crystal; symmetry; theory; remark; result; measured
tetragonal Ga4Sb3As; I-42m; HSE06; -; "calculated smallest valence-to-conduction band separation at the same k-point 0.88 eV; calculated fundamental gap including spin–orbit effects 0.66 eV; calculated Eg^dir (with SOC) 0.66 eV"; GaAs0.25Sb0.75 (alloy, F-43m): band gap 0.68 eV (polycrystal, 300 K, optical)
Ti3Cu5; Fmmm; r2SCAN; -; "magnetisation μ0M 0.23 T; spin polarization P at the Fermi energy 12 %"; -
orthorhombic Al3Ba3Si2; Cmcm; r2SCAN; -; "stiffness matrix element C11 85.3 GPa; stiffness matrix element C12 21.9 GPa; stiffness matrix element C13 19.0 GPa; stiffness matrix element C22 70.7 GPa; stiffness matrix element C23 22.5 GPa; stiffness matrix element C33 74.9 GPa"; -
tetragonal Mn3Ag2Sr4O8Se2; I4/mmm; r2SCAN; metallic, and in good metals electrons carry most of the heat; "bulk-to-shear modulus ratio 1.95; longitudinal wave velocity 5.40 km s⁻¹; transverse acoustic velocity 2.98 km s⁻¹; average sound velocity 3.32 km s⁻¹; Debye temp. 403 K; κph,min 1.1 W/mK"; -